With BEEF-vdW, we obtain for ZrTi2Si2 in P4/mbm a formation energy of -0.74 eV per atom.

Calculations on GaMnIr2 in P4/mmm, tetragonal with optB86b-vdW yield a volume of 13.9 Å³ per atom.

Calculations on AlCd3ScO6 in R3m, rhombohedral with r2SCAN meta-GGA yield a minimum optical phonon frequency ω_min at the Γ point (imaginary modes negative) of 24.34 cm-1.

Calculations on Bi2CdBa2 in Cmc2_1, orthorhombic with r2SCAN meta-GGA yield a minimum optical phonon frequency ω_min at the Γ point (imaginary modes negative) of 39.63 cm-1.

Calculations on AlIn4CuS8 in P-42m, tetragonal with HSE06 hybrid DFT yield a volume of 24.5 Å³ per atom.

With DFT (PBEsol), we obtain for Pb2PtCaO6 in Cmmm, orthorhombic (+3% uniaxial strain along [100]) a minimum optical phonon frequency ω_min at the Γ point (imaginary modes negative) of 56.54 cm-1.

With DFT (PBEsol), we obtain for Co2CaO6 in P-31m, trigonal a magnetic moment per atom of 0.44 Bohr magnetons per atom.

With PET-MAD-S 1.6+D3(BJ) (machine-learned potential), we obtain for CsBaHgSb in F-43m a minimum optical phonon frequency ω_min at the Γ point (imaginary modes negative) of 38.87 cm-1.

Calculations on LuYRu2Si2 in P4mm with HSE06 hybrid DFT yield a computed band gap of 0.00 eV.

With r2SCAN meta-GGA, we obtain for Lu4Ba3O9 in R3, rhombohedral (+1.5% shear strain between [1-100] and [0001]) (remark: without LO-TO splitting) a highest phonon wavenumber at q = 0 (without LO–TO splitting) of 685 cm-1.

Calculations on ZnHg2Cd2S5 in Imm2, orthorhombic with PET-OMat-S (machine-learned potential) yield a formation energy of -0.46 eV per atom.

With HSE06 hybrid DFT, we obtain for B2 AlNi in Pm-3m, cubic (+4.5% shear strain between [001] and [110]) a density of states within about 0.2 eV of the Fermi energy of 0.299 states/eV per atom, a mean Fermi velocity ⟨v_F⟩ of 9.688 10⁵ m/s, an energy relative to the unstrained structure of 9.117 meV per atom and a τ of 5.533 GPa.

Calculations on YNb3Al8 in R3m with r2SCAN+SOC yield a computed band gap of 0.00 eV.

With HSE06 hybrid DFT, we obtain for Al4Ga2PdLa in P4/mmm, tetragonal a C33 of 148.7 GPa, a C44 of 63.47 GPa, a Poisson's ratio from the Hill-averaged bulk and shear moduli of 0.266, a speed of sound (longitudinal, polycrystalline) of 5.495 km s⁻¹, an isotropic aggregate V_S of 3.102 km s⁻¹ and an elastic-constant Debye temperature T_D of 385.6 K.

With r2SCAN meta-GGA, we obtain for pyrochlore Ti2Lu2O7 in Fd-3m, cubic (at 3 GPa) a computed E_g^dir of 3.136 eV.

Calculations on W3MoO12 in Cm, monoclinic with DFT (PBEsol) (remark: doubtful) yield a directional harmonic mean hole mass ⟨1/m_h*⟩⁻¹ of 1.744 m0.

With HSE06 hybrid DFT, we obtain for TiScP2 in R-3m, rhombohedral (at 20 GPa) (remark: without LO-TO splitting) a highest phonon wavenumber at q = 0 (without LO–TO splitting) of 464 cm-1.

Calculations on ZnCu2Au in I-4m2, tetragonal with DFT-LDA yield a volume of 12.9 Å³ per atom.

Calculations on AlNaS2 in C2, monoclinic with r2SCANh yield a computed band gap of 4.47 eV.

Calculations on InLiTe2 in P-3m1, trigonal with HSE06 hybrid DFT yield a minimum optical phonon frequency ω_min at the Γ point (imaginary modes negative) of 82.75 cm-1.

With MACE-MPA-0 (machine-learned potential), we obtain for ZnHg3MgTe5 in R3m, rhombohedral (+2.4% uniaxial strain along [11-20], other dimensions held) (remark: without LO-TO splitting) a highest phonon wavenumber at q = 0 (without LO–TO splitting) of 242 cm-1.

Calculations on Zn2LiNaK2Te4 in C222, orthorhombic with DFT (PBEsol) yield a bulk modulus K of 22 GPa.

With HISS, we obtain for Cd3STe2 in Cm a volume of 31.3 Å³ per atom.

Calculations on HfWS4 in P-6m2, hexagonal with rVV10 yield a density of states within about 0.2 eV of the Fermi energy of 0.231 states/eV per atom.